Calculated properties

Within PBEsol+U, LaGdNi$_{4}$Ga$_{2}$ (P-6m2, hexagonal) is found to have a net moment of 0.90 μB per atom.